Computed values

orthorhombic Mg6ZnFeO8 in Cmmm
functional: r2SCAN+U
net magnetic moment μ: 0.00 μB per atom

tetragonal Ti4Ni15Cu in P4/mmm
functional: DFT-r2SCAN
net magnetic moment μ: 0.09 μB per atom

rhombohedral Ba3Gd4O9 in R32
functional: DFT-r2SCAN
net magnetic moment μ: 0.00 μB per atom

tetragonal BaYGa in P4/nmm
functional: DFT-r2SCAN
net magnetic moment μ: 0.00 μB per atom